compound & space group & system & theory & remark & result \\
\hline
a single Sb adatom on Ru(0001) & - & - & transition-state theory on PBEsol with r2SCAN+rVV10's prefactor & the same calculation in r2SCAN+rVV10 missed its lab check on barriers & rate per path of hopping in the easiest direction (25 °C) 3.8e+09 s⁻¹; rate per path of hopping in the easiest direction (100 °C) 1.3e+10 s⁻¹; rate per path of hopping in the easiest direction (250 °C) 5.4e+10 s⁻¹ \\
Ge–H bond scission by OH⁻(aq) in the SiGe model cluster GeH(SiH$_{3}$)F–H & - & associative attack at 1 molar etchant, with 3 more water molecules included explicitly & ωB97M-V/C-PCM//B3LYP-D4 & this method missed its lab check; in ωB97M-V/SMD it lies below a neighboring minimum, so is no barrier from that side & Gibbs energy of the third transition state relative to the separated reactants (H transfer, 25 °C) 87.7 kJ/mol \\
lanthanum-doped In$_{2}$O$_{3}$ (Ia-3) with [La_In] = 1.9×10²¹ cm⁻³ (6.25% of that sublattice) & - & dopants: neutral and periodic, site neighbors: 6 O, lattice: undoped r2SCAN, site symmetry: 2, SOC: off & r2SCAN meta-GGA & not checked against measurements; another form is close in energy, and other methods may prefer it & number of free carriers per dopant in the host's bands 0.00 \\
the gas-phase dissociation PhNHMe → Ph + NHMe & - & parent molecule: N-methylaniline & CCSD(T)//ωB97X-D3(BJ) & not checked against measurements & bond dissociation energy at 0 K 4.27 eV \\
an isolated pair of neutral Li and Zr atoms & - & lowest electronic state found, positive if the Zr end is positive & scalar-relativistic r2SCAN & - & dipole moment (0.35 Å apart) 0.71 D; dipole moment (0.4 Å apart) 0.14 D; dipole moment (0.45 Å apart) 0.27 D; dipole moment (0.5 Å apart) 0.45 D; dipole moment (0.6 Å apart) 0.84 D; dipole moment (0.7 Å apart) 1.29 D \\
AlN (wurtzite), Mg content 8.33% and Si content 8.33% of cation sites & - & (0001) film, +2% epitaxial strain, one Al$_{40}$Mg$_{4}$Si$_{4}$N$_{48}$ SQS supercell, single-domain state & GGA-PBEsol & not checked against measurements & elastic constant C11 328 GPa; elastic constant C12 106 GPa; elastic constant C13 104 GPa; elastic constant C33 277 GPa; elastic constant C44 114 GPa \\
Ga1 In1 O4 Zn1 & P2/m & tin-vacancy pair (SnGa–VZn), Ga and Zn ordered in rows, charge 0, spin 1/2, about C1 symmetry, nucleus: O with 1 Zn at 2.01 Å and 3 In at 2.14 to 2.18 Å, 2.72 Å from the atom with the most spin & r2SCAN on HSE06 geometries & this charge is never the stable one; the sign means little, as η is near 1 & quadrupole coupling eQVzz/h of ¹⁷O 0.99 MHz \\
gas-phase DEA reaction BCl$_{2}$(O$_{2}$CH) + e⁻ → BCl(O$_{2}$CH)⁻ + Cl & - & - & CCSD(T)//ωB97X-D3(BJ) & not checked against measurements & thermochemical threshold energy at 0 K 3.05 eV \\